Within HSE06, orthorhombic CsRb$_{3}$Au$_{4}$O$_{4}$ (space group Imm2) is found to have a mean Cs–neighbor distance (4 nearest neighbors) of 3.005 Å.
W on the Pt site (W$_{\mathrm{Pt}}$) in Cu3Au-type PtNi$_{3}$ (1 out of 8) was studied in r2SCAN+rVV10, where its near-Fermi-level density of states (DOS, window half-width ≈ 0.4 eV) equals 1.153 states/eV per atom, its spin polarisation of the electronic states near the Fermi level equals -57.97 %, its total spin moment m$_{s}$ of the cell equals 17.4 μB and its maximum spin magnetic moment on a single atom equals 0.812 μB.
Within r2SCAN+rVV10, the (10-10) hexagonal MnGe surface (space group P6/mmm) (7.2 Å thick) is found to have an E$_{vac}$ − E$_{F}$ of 4.48 eV.
Zn on the Si site (Zn$_{\mathrm{Si}}$) in CrB-type ZrSi (1 out of 12) was studied in mBEEF, where its near-Fermi-level density of states (DOS, window half-width ≈ 0.4 eV) equals 0.341 states/eV per atom.
Ga substituting for Hg (next to 2 Se and 2 Te) in MgHg3Se2Te2 (space group Pmm2) (1 in 12) was studied in rev-vdW-DF2, where its calculated electronic gap between occupied and empty levels equals 0.000 eV.
Within PBEsol, Zn substituting for Au in TaFe4Au (space group F-43m) (1 in 4) is found to have a near-Fermi-level density of states (DOS, window half-width ≈ 0.4 eV) of 0.773 states/eV per atom, a spin polarisation of the electronic states near the Fermi level of -15.88 %, a total spin moment m$_{s}$ of the cell of 24.44 μB and a maximum spin magnetic moment on a single atom of 1.730 μB.
rhombohedral In$_{2}$MnMoO$_{6}$ (space group R3) was studied in rSCAN, where its net magnetization equals 0.70 μB per atom.
Within PBEsol, cubic LiCaCoH$_{6}$ (space group F-43m) is found to have an average volume per atom of 8.3 Å³/atom.
Within r²SCAN, Al on the Zn site (Al$_{\mathrm{Zn}}$) in tetragonal La$_{2}$ZnN$_{2}$ (space group I4/mmm) (1 out of 5) is found to have a substitution energy E$_{sub}$ of -0.85 eV.
A (100) surface slab of Fe$_{2}$Pt$_{2}$Ni$_{5}$ (thickness ≈ 12 Å, indices referred to the ordered cell, Pd substituted for the outermost Ni) was studied in PBEsol, where its E$_{vac}$ − E$_{F}$ equals 5.19 eV.
Within SevenNet-l3i5 (machine-learned potential), the (11-20) rhombohedral CaPuO$_{4}$ surface (space group R-3m) (5.8 Å thick) is found to have a surface energy per unit area of 0.61 J/m2.
Within LDA, YMn2Ge2 (space group Fmmm) is found to have a net magnetization of 0.71 μB per atom.
Within MVS, a neutral Ge-on-Si antisite (Ge$_{\mathrm{Si}}$) in tetragonal La$_{2}$Ru$_{2}$GeSi (space group P4mm) (24 atoms/cell) is found to have a near-Fermi-level density of states (DOS, window half-width ≈ 0.4 eV) of 0.676 states/eV per atom.
Li substituting for W in WO3 (space group P-421m) (1 in 8) was studied in r²SCAN, where its cell parameter a equals 7.729 Å, its lattice parameter c equals 3.708 Å, its average distance from the dopant site to its 6 nearest neighbors equals 2.192 Å and its change in cell volume per atom equals -0.695 %.
Within r²SCAN, trigonal ordered Ga$_{0.5}$Al$_{0.5}$P (space group P3m1) is found to have a cell parameter a of 3.855 Å and a lattice parameter c of 25.39 Å.
Bi substituting for Sb (site 2 of 3) in SbS (space group P-3m1) (1 in 18) was studied in rVV10, where its substitution energy E$_{sub}$ equals -0.37 eV.